When the band of the O-H stretch of OH bonded to Si (one mode per cell) at the reacting site before the step O-SiMe3* + ZnEt2 → O-ZnEt* + SiMe3Et (earlier: SiMe3(NMe2) binds at O-H and loses NMe2 as HNMe2) on α-cristobalite SiO2(101) surface with 4.9 single silanol groups per nm² (A_cell = 1.6 nm²) is calculated with DFT (PBEsol) (remark: not checked against measurements; rough, from few k-points), the in-plane IR intensity per cell (x + y) is 250 km/mol.